Simulation summary

Q: What does DFT-r2SCAN give for Mg-site Re (Re_Mg) in magnesia (charge-state-specific ground-state geometry) (remark: the supercell may bias an open shell's anisotropy; not checked against measurements)?
A: The strain derivative of the defect formation energy, dE_f/dε, for biaxial tension in the (001) plane, q = +2, EF at the VBM is -92 meV/% and the formation energy strain slope, uniaxial tension ∥ [110], q = +2, EF − E_VBM = 0 is -44 meV/%.

Task: estimate the LAK ΔSCF on r2SCAN geometries result for a Ti atom (bonded to 4 N at 1.98 to 2.17 Å and 2 O at 2.15 to 2.22 Å; 3.2 Å from the defect's centre; in the electrode's outer plane) at Al on N's site (2.1 Å into the amorphous Al2O3 from the electrode's outer plane) in a stack of amorphous Al2O3 between TiN(001) electrodes with 5.2 more O per nm² (remark: atoms' shifts narrowly missed their lab check; one small model of the interface; the stack has a lower, rebuilt form; includes a wider rearrangement of the stack; atoms move off their sites).
Answer: Ti 2p core-level shift relative to the same atom in the defect-free structure -0.57 eV

Task: estimate the rev-vdW-DF2 result for the reaction Ti(N(CH3)2)2Cl2* → Ti(N(CH3)2)Cl2* + N(CH3)2* on Al-terminated γ-TiAl(110) precovered with 5.8 C2H5 per nm² (A = 1.37 nm²) (remark: this method missed its lab check on clean surfaces' barriers; the surface itself rearranges; the layer rearranges into a higher form than its reference, and a lower one may exist; may include a further rebuilding of the surface; only an estimate, as no saddle converged).
Answer: forward activation barrier from the adsorbed reactant 3.23 eV and transition-state level on the energy profile, with the gas-phase reactant as zero 2.67 eV

Q: What does HISS give for C on O's site in HfZrO4 [Pc] (on the O site with 2 Hf + 2 Zr neighbours at a mean 2.19 Å, and after taking an electron on the O site with 2 Hf + 2 Zr neighbours at a mean 2.19 Å, net spin 0 μB at charge +4 and 1 μB at charge +3, in a metastable form at charge +3) (remark: it has rearranged away from the named sites)?
A: The total mass-weighted distortion ΔQ (+4/+3) is 4.52 amu^½ Å and the max. atomic displacement, +4/+3 is 0.30 Å.

Q: What does DFT-r2SCAN give for platinum dialuminide [Fm-3m, no. 225] (CaF2 prototype, tensile axis ∥ [100], constant hydrostatic P = 4 GPa, other σij relaxed, σ = ε = 0 under pressure alone)?
A: The dilatation at 1% applied strain in tension is 0.2 %, the dilatation at 2.5% applied strain in tension is 0.5 %, the dilatation at 5% applied strain in tension is 1.0 % and the dilatation at 7.5% applied strain in tension is 1.4 %.

Q: What does DFT-r2SCAN give for the recoil ejection of F from the surface of fluorinated anatase TiO2(101), with 5.2 terminal F and 5.2 bridging F per nm² (outermost F coordinated to 1 Ti of the surface, kicked straight out along the normal, lateral cell area 1.16 nm², 0 K)?
A: The initial length of the F–Ti bond to the surface is 1.76 Å, the pre-recoil Bader charge QB of the F that receives the kick is -0.55 e and the pre-recoil average Bader net charge of the titanium atoms bonded to it is 2.34 e.

Task: estimate the rev-vdW-DF2 result for CH3CH(CH3)OH on F-precovered Rh(111) (9.9 F/nm²) (A = 1.01 nm²) (remark: this method missed its lab check on clean surfaces).
Answer: energy of adsorption (negative = exothermic) -1.60 eV and adsorption energy penalty vs. the clean surface (positive = weaker binding) -0.78 eV

Task: estimate the r2SCAN on HSE06 geometries result for Hf on Al's site next to Mg on Al's site in θ-Al2O3 [C2/m] (charge -1, spin 1/2, on the Al site with 6 O at a mean 1.93 Å and the Al site with 6 O at a mean 1.93 Å, about C1 symmetry, nucleus: Mg with 6 O at 1.97 to 2.19 Å, part of the defect, 3.15 Å from the atom with the most spin).
Answer: magnesium-25 quadrupole coupling constant eQV_zz/h 6.46 MHz and local spin population from Voronoi analysis 0.000 electrons

Q: What does HSE06 on r2SCAN geometries give for F-43m SiGe containing 7.3×10²⁰ cm⁻³ of Mn_Ge defects (3.12% of Ge sites) (long-range-ordered alloy, regularly spaced neutral dopants, constrained to the pristine r2SCAN cell, no SO coupling) (remark: not checked against measurements)?
A: The total magnetization per dopant atom is 3 μB, the local spin moment m_Mn is 3.88 μB and the spin magnetic moment on the atoms coordinating Mn is -0.40 μB.

Task: estimate the r2SCAN on HSE06 geometries result for a Ta–Zr defect pair (Ta_Hf–Zr_Hf) in monoclinic hafnium dioxide (charge 0, spin 1/2, about C1 symmetry, nucleus: O with 1 Ta at 2.15 Å, 1 Zr at 2.18 Å and 2 Hf at 2.21 to 2.27 Å, 2.15 Å from the atom with the most spin).
Answer: ¹⁷O quadrupolar coupling constant CQ -1.11 MHz and local spin population from Voronoi analysis 0.045 electrons

Q: What does r2SCAN+rVV10 give for the reaction Cu* + Cl* + HCOOH(g) → Cu(HCOO)* + HCl(g) at a top Cu atom (originally bonded to 3 Cl) on (110) facet of CuCl (cell area 1.60 nm²) (remark: not checked against measurements; the whole slab distorted, so it may not be the real surface)?
A: The ΔE of ligand uptake is 0.64 eV.

Q: What does r2SCAN+rVV10 give for La-doped wurtzite Zn0.67Mg0.33O with La on 4.17% of cation sites and charge-compensating vacancies on 2.08% of cation sites (zero stress, single Zn29Mg16La2O48 SQS, lowest-energy unconstrained switching path found, 48 f.u. reversed) (remark: not checked against measurements)?
A: The energy barrier to polarisation reversal, ΔEb is 37.9 meV per formula unit.